[r2SCAN+rVV10] TaNb2Cr2N5 (Imm2), at 5 GPa: density of states within about 0.2 eV of the Fermi energy = 0.401 states/eV per atom, spin polarization P close to the Fermi level = 1.72 %, largest local magnetic moment (spin contribution) = 2.546 μB
[HSE06] Zr3Ni4Ge2Si2 (#71), (010) plane strained biaxially by +3%: density of states within about 0.4 eV of the Fermi energy = 0.292 states/eV per atom, ΔE vs. the undeformed cell = 25.95 meV per atom, mean in-plane normal stress in the tension-positive convention = 8.916 GPa